| compound | case | functional | remark | nuclear quadrupole coupling constant C_Q of ⁷¹Ga [MHz] |
|---|---|---|---|---|
| amorphous InGaZnO4 | Ga atom (bonded to 4 O; to 5 O without the defect; 2.28 Å from the defect) at an O vacancy (charge +2; the missing O was bonded to 2 Ga and 1 Zn; nearest metals Zn at 1.8 Å, Ga at 2.2 Å, Ga at 2.3 Å, Zn at 2.9 Å and Zn at 3.4 Å) | HSE06 on r2SCAN geometries | such values missed their lab check; a learned potential made the glass | -12.7 |